Calculated properties

the reaction IrH(PF3)4* → Ir(PF3)4* + H* on Ir(111) precovered with 5.0 P per nm², 1.61 nm² cell by RPBE//rev-vdW-DF2 (remark: this method puts whole depositions too far uphill) => reaction energy for separately adsorbed reactants and products 0.35 eV
the reaction CH3CH2I* → CH3CHI* + H* on Ru(0001) precovered with 1.9 chd per nm², 1.59 nm² cell, chd: 1,3-cyclohexadiene by rev-vdW-DF2 (remark: not checked against measurements; an adsorbed state may be short-lived) => reaction energy for separately adsorbed reactants and products 1.49 eV
reaction Mo(HN(CH3)2)(N(CH3)2)3(NH2)* → Mo(N(CH3)2)3(NH2)* + HN(CH3)2* on Mo/N-terminated β-Mo2N(001) by RPBE//rev-vdW-DF2 (remark: this method puts whole depositions too far uphill) => reaction energy for separately adsorbed reactants and products -1.49 eV
reaction Si2H6* → 2 SiH3* on Si-terminated tetragonal MoSi2(112) precovered with 4.0 N(CH3)2 per nm², 1.24 nm² cell by rev-vdW-DF2 (remark: not checked against measurements; an adsorbed state may be short-lived) => reaction energy for separately adsorbed reactants and products -0.37 eV
NiAl(110) with 1.1 bromine atoms per square nanometre on the terrace, etch step *Ni + *Br → NiBr(g) (the Ni is an adatom, and takes Br from the terrace), 0.92 nm² cell by rev-vdW-DF2//r2SCAN+rVV10 (remark: not checked against measurements; another form of the site takes a further ligand with no barrier) => surface reaction energy before product desorption -0.36 eV
reaction Si$_2$H$_6$(a) + Br(a) → SiH$_3$SiH$_2$(a) + HBr(a) on Sc/Si-terminated (010) ScSi (axis setting c < a < b) by r2SCAN+rVV10//rev-vdW-DF2 (remark: not checked against measurements) => reaction energy for separately adsorbed reactants and products 2.45 eV
hydroxylated rutile SnO$_2$(110) (4.7 terminal OH nm⁻², 4.7 bridging OH nm⁻²), reaction O-H* + O-SnI3* → (O)2SnI2* + HI (later ligand exchange; following O-H* + SnI4 → O-SnI3* + HI; the grafted Sn is bonded to one O and one OH of the surface), 1.29 nm² cell by r2SCAN+rVV10 (remark: not checked against measurements; sensitive to the slab's thickness) => net reaction energy to the desorbed, separated products 1.43 eV, ΔE$_{rxn}$ (adsorbed products, before desorption) 1.15 eV, desorption energy E$_{des}$ (gaseous product) 0.28 eV
amorphous SiO2 with 4.1 OH per nm², reaction O-H* + O-GeH3* → (O)2GeH2* + H2 (later ligand exchange; following O-H* + Ge2H6 → O-GeH3* + GeH4; the grafted Ge is bonded to one O of the surface; GeH3 = germyl), 1.45 nm² cell by HSE06-D3(BJ)//r2SCAN+rVV10 (remark: not checked against measurements; may be largely strain; one patch of a glass that a learned potential made) => net reaction energy to the desorbed, separated products 0.63 eV, ΔE$_{rxn}$ (adsorbed products, before desorption) 0.53 eV, desorption energy E$_{des}$ (gaseous product) 0.10 eV
scission of surface-bound SiCl$_3$CH$_3$ into surface-bound CH$_3$ and SiCl$_3$ on the Si/Ti termination of Ti$_5$Si$_3$(0001) by r2SCAN+rVV10//rev-vdW-DF2 (remark: not checked against measurements; run without spin, with rev-vdW-DF2's change with spin added; the program warned about an electronic state) => reaction energy for separately adsorbed reactants and products -2.50 eV
bare anatase TiO2(001), etch step ClF3(g) → ClF (near the surface, with no covalent bond to it) + 2 F (each on 1 Ti), with the surface's O-O formed, and Ti-O parted (ClF3 breaking its Cl-F bond), 1.28 nm² cell by RPBE//r2SCAN+rVV10 (remark: not checked against measurements; other bonds change too; the surface is metastable, as it has a lower form) => product energy with respect to the separated reactants -2.42 eV
*CH$_3$CH → *CH$_3$C + *H over Rh(100) by RPBE//rev-vdW-DF2 (remark: not checked against measurements) => reaction energy for separately adsorbed reactants and products -0.74 eV
bare GaP(110), etch step (*P)2(*PBr)GaBr → the surface without it + GaBr(g) (GaBr leaving; once the site has reacted with 1 Br2), 1.25 nm² cell by RPBE//r2SCAN+rVV10 (remark: not checked against measurements; it's only for a move to another site) => surface reaction energy before product desorption 1.17 eV